compound & space group & method & ρ [g/cm³] & average nearest-neighbor distance ⟨d$_{NN}$⟩ [angstrom] & lattice parameter a [angstrom] & mean distance d$_{avg}$ of the 4 nearest atoms from the Pd site [angstrom] \\
\hline
AuPdIn intermetallic & No. 216 & DFT-PBEsol & 11.38 & 2.706 & 6.249 & 2.706 \\